{"compound": "La2O3 (lanthanum oxide)", "space_group": "P6/mmm", "method": "DFT-PBE", "static relative permittivity": 22.5, "lab value": "La2O3 (P-3m1): static permittivity 30 (approximate)"}
{"compound": "Zr2N2S", "space_group": "P6_3/mmc", "system": "shear strain of +2.25% between the [1-100] and [11-20] directions", "method": "DFT-r2SCAN", "static relative permittivity": 21.7}
{"compound": "K2ThF6", "space_group": "P-62m", "method": "DFT-r2SCAN", "static relative permittivity": 8.0}
{"compound": "wurtzite GaN", "space_group": "P63mc", "system": "+3.6% biaxial strain in the (11-20) plane", "method": "DFT-PBEsol", "remark": "doubtful", "static relative permittivity": 11.6, "lab value": "unstrained GaN (P63mc): static permittivity 9 (300 K)"}
{"compound": "CaFCl", "space_group": "P6_3/mmc", "system": "+2% (11-20) biaxial strain", "method": "DFT-r2SCAN", "static relative permittivity": 26.6}
{"compound": "Na2Zn2CSe", "space_group": "P4mm", "method": "DFT-PBEsol", "remark": "doubtful", "static relative permittivity": 23.1}
{"compound": "GaAl2P3", "space_group": "P3m1", "system": "using the GaAl2As3 cell parameters", "method": "DFT-PBEsol", "static relative permittivity": 12.6}
{"compound": "anatase titanium dioxide", "system": "+2% biaxial strain in (001), no Poisson relaxation", "method": "DFT-PBEsol", "remark": "doubtful", "static relative permittivity": 104.8, "lab value": "unstrained TiO2 (anatase, I41/amd): static permittivity 31"}
{"compound": "B3 zinc oxide", "method": "DFT-PBE", "remark": "doubtful", "static relative permittivity": 11.6, "lab value": "ZnO (P63mc): static permittivity 8.84 (compressional-mode transducer orientation)"}
{"compound": "HgIn2S4 (mercury indium sulfide)", "space_group": "P-42m", "method": "DFT-PBE", "remark": "doubtful", "static relative permittivity": 13.0}
{"compound": "CdBe3Te4", "space_group": "Cm", "method": "DFT-PBEsol", "static relative permittivity": 9.4}
{"compound": "MgZnO2", "space_group": "P4mm", "system": "-0.75% strain applied along the [001] axis", "method": "DFT-PBEsol", "static relative permittivity": 15.9}
{"compound": "Li2HCl", "space_group": "R-3m", "system": "+3% strain applied along the [1-100] axis", "method": "DFT-r2SCAN", "static relative permittivity": 23.8}
{"compound": "ScCdInO4", "space_group": "R3m", "system": "at p = 5 GPa", "method": "DFT-PBEsol", "static relative permittivity": 12.4}
{"compound": "wurtzite magnesium telluride", "system": "starting from the wurtzite structure", "method": "DFT-PBEsol", "static relative permittivity": 7.9, "lab value": "static permittivity 6.1 (β, wurtzite)"}
{"compound": "fluorite-type strontium chloride", "space_group": "Fm-3m", "method": "DFT-PBEsol", "static relative permittivity": 7.8, "lab value": "static permittivity 9.19 (298 K)"}